Computed values

* germanium (100)-(2×1) with a single chlorine on each dimer atom, after 0.8 Cl per nm² are replaced by fluorine, 1.28 nm² cell: HSE06//r2SCAN+rVV10 (remark: r2SCAN+rVV10 missed its lab check on level shifts) shift of the vacuum level from the unmodified surface (against the potential deep in the slab) 0.07 eV
* reconstructed F/NH-containing amorphous Si3N4 with 1.7 nm⁻² of N each substituted by 3 F, 1.16 nm² cell: RPBE//r2SCAN+rVV10 (remark: a rebuilt layer, which a real surface needn't reach; one patch of a glass that a learned potential made) shift of the vacuum level from the unmodified surface (against the potential deep in the slab) 0.55 eV
* 4H-SiC(000-1)–H (one H per topmost C) after F substitution at 9.2 sites per nm², 0.98 nm² cell: HSE06//r2SCAN+rVV10 (remark: a rebuilt layer, which a real surface needn't reach; on the hexagonally stacked one of this polytype's two terraces; r2SCAN+rVV10 missed its lab check on level shifts; this coverage is unstable against its neighbours, or a lower structure was missed) shift of the vacuum level from the unmodified surface (against the potential deep in the slab) 3.86 eV
* a rearranged form of α-cristobalite SiO2(101) with NH2, after adsorbing 1.2 HF per nm², 1.63 nm² cell: RPBE//r2SCAN+rVV10 (remark: the surface is metastable, as it has a lower form) shift of the vacuum level from the unmodified surface (against the potential deep in the slab) 0.32 eV